{"formula": "Ba2OI2", "sg": "Ibam, No. 72", "xc": "r2SCAN", "volume [Å³/atom]": 36.5}
{"formula": "ordered Ni2Ge0.5Sn0.5", "sg": "P-6m2, No. 187", "case": "pressurized to 7.5 GPa", "xc": "PBEsol", "volume [Å³/atom]": 12.0}